Computed values

With r2SCAN+U, we obtain for Sc₂Fe₂CoO₇ in No. 186 a largest atomic magnetic moment of 3.81 Bohr magnetons, a magnetisation μ0M of 0.00 T and an energy of the lowest non-ferromagnetic order relative to the ferromagnetic state of -163 meV per magnetic atom.

Calculations on VZrGe₂ in No. 55 (spin-paired calculation) with DFT (r2SCAN) yield a volume of 17 A^3/atom.

With r2SCAN+rVV10, we obtain for NiHgSe₂ in No. 12 a computed band gap of 0.5 eV.

With DFT (r2SCAN), we obtain for cubic tripotassium hexafluoroaluminate a volume of 16 A^3/atom.